Simulation summary

formula, system, theory, remark, ΔE_r (each adsorbed species calculated separately) [eV]
dissociation of adsorbed SiI2CH3 into adsorbed SiICH3 and I on Mo/Si-terminated tetragonal MoSi2(110), -, RPBE//rev-vdW-DF2, not checked against measurements, 0.11
NH3(ads) → NH2(ads) + H(ads) on Mo(321) at an I precoverage of 6.3 nm⁻², 1.11 nm² cell, r2SCAN+rVV10//rev-vdW-DF2, not checked against measurements, -0.81